First-principles data

Formula & Space group & Method & Remark & Result \\
\hline
LuTa$_{3}$O$_{9}$ & #26 & r²SCAN & - & self-trapping energy E$_{ST}$ of a hole 0.68 eV; self-trapped hole level depth 1.93 eV \\
Rb$_{8}$HBr$_{4}$F$_{3}$ & #166 & r2SCAN+rVV10 & - & self-trapping energy E$_{ST}$ of a hole 0.71 eV; self-trapped hole level depth 1.55 eV \\
Zn9O8F2 & P-4m2 & r2SCAN+rVV10 & no self-trapped carrier was found & self-trapping energy E$_{ST}$ of a hole 0.00 eV \\
Mg2C3 & C2/m & r²SCAN & no self-trapped carrier was found & self-trapping energy E$_{ST}$ of a hole 0.00 eV \\
SnNb$_{2}$O$_{6}$ & #146 & r2SCAN+rVV10 & - & self-trapping energy E$_{ST}$ of a hole 0.55 eV; self-trapped hole level depth 1.40 eV \\
SiSF$_{2}$ & #38 & r2SCAN+rVV10 & - & self-trapping energy E$_{ST}$ of a hole 0.47 eV; self-trapped hole level depth 1.34 eV \\
LaV$_{3}$O$_{9}$ & #20 & r²SCAN & - & self-trapping energy E$_{ST}$ of a hole 0.53 eV; self-trapped hole level depth 1.32 eV \\
ZnSeO$_{4}$ & #82 & r²SCAN & - & self-trapping energy E$_{ST}$ of a hole 0.74 eV; self-trapped hole level depth 2.19 eV \\